When the (11-20) surface of NaMgCuF6 (space group P312) (10.3 Å film) is calculated with PBEsol, the largest spin moment on one atom is 1.114 μB.

When BaSr2RhO5(100) surface (space group #71) (3.8 Å slab) is calculated with HSEsol, the largest spin moment on one atom is 0.628 μB.

When Ba4Ga8PSe15 (space group #3) is calculated with PBEsol (remark: doubtful: the moment doesn't fit the electron count, so bands are partly filled on this k-mesh), the largest spin moment on one atom is 0.323 μB.

We ran AM05 on AgNiSO4F (space group #2) and found that its largest spin moment on one atom is 1.579 μB.

We ran HSE06 on the (11-20) surface of MgY2CoO6 (space group R-3) (5.4 Å film) and found that its largest spin moment on one atom is 2.313 μB.

When a (110) surface slab of NiFe (~10 Å thick ({110} of the parent cubic lattice), outermost Fe replaced by Mn) is calculated with HSE06, the largest spin moment on one atom is 4.181 μB.

We ran r2SCAN+D3(BJ) on Cd11InHg4Zn8S24 (space group #156) (remark: doubtful: the moment doesn't fit the electron count, so bands are partly filled on this k-mesh) and found that its largest spin moment on one atom is 0.094 μB.

We ran SCAN+rVV10 on MnPtSe2S2 (space group #10) (remark: not the ground state) and found that its largest spin moment on one atom is 3.220 μB.

When a (11-20) surface slab of RbRuF6 (rubidium hexafluororuthenate(V)) (~8 Å thick, outermost F replaced by Cl) is calculated with HISS, the largest spin moment on one atom is 1.944 μB.

We ran HSE06 on P substituting for S (site 2 of 2) in KHS (space group Pmc21) (1 in 8) (remark: doubtful: differences from other cells or methods may come from unequal k-meshes, smearings or other settings) and found that its largest spin moment on one atom is 0.088 μB.

When Ba2ZrMnO6 (space group #225) is calculated with DD-RSH-CAM (remark: not the ground state), the largest spin moment on one atom is 3.253 μB.

We ran rev-vdW-DF2 on an atomically thin sheet of Mg2VBr6 (space group #12) (thickness 1 layer) and found that its largest spin moment on one atom is 2.618 μB.

When PuPt2Si2(100) surface (space group #129) (4.2 Å slab) is calculated with PBEsol (remark: not the ground state; doubtful: differences from other cells or methods may come from unequal k-meshes, smearings or other settings), the largest spin moment on one atom is 4.986 μB.

We ran WC on La2NiTiO6(010) surface (space group #14) (8.3 Å slab) and found that its largest spin moment on one atom is 1.535 μB.

When double perovskite LiLa2MoO6 is calculated with HSE06, the largest spin moment on one atom is 0.562 μB.

We ran HSE06 on FeBi2HfO6 (space group #14) and found that its largest spin moment on one atom is 3.591 μB.

When a neutral bromine-site vacancy (V_Br) (site 1 of 2) in CsCuBr3 (cesium copper tribromide) (space group #139) (30-atom supercell) is calculated with r2SCAN+D4, the largest spin moment on one atom is 0.290 μB.

We ran TASK on TbAgTe2 (space group P-421m) (remark: not the ground state) and found that its largest spin moment on one atom is 5.838 μB.

When Cu3O2F2 (space group P21/c) is calculated with r2SCAN, the largest spin moment on one atom is 0.702 μB.

When a sulfur dopant on a chlorine site (S_Cl) in K4HClBr2 (space group #10) (1/4 substitution) is calculated with PBEsol (remark: doubtful: differences from other cells or methods may come from unequal k-meshes, smearings or other settings), the largest spin moment on one atom is 0.477 μB.

We ran PBEsol on Cl substituting for O in Ca3BSbO3 (space group P63/mmc) (1 in 18) and found that its largest spin moment on one atom is 0.029 μB.

When a platinum dopant on a sodium site (Pt_Na) (site 1 of 2) in Na2Li2NpO5 (space group #8) (1/8 substitution) is calculated with r2SCAN (remark: doubtful: the cells may be in different spin or electronic states, so their differences needn't come from the stated change), the largest spin moment on one atom is 1.353 μB.

When an atomically thin sheet of MnBr2 (manganese(II) bromide) (space group #186) (N = 3 layers) is calculated with HSE06, the largest spin moment on one atom is 4.553 μB.

When a sheet of InCrS3 (space group Cmc21) (1 layer) is calculated with LDA, the largest spin moment on one atom is 3.243 μB.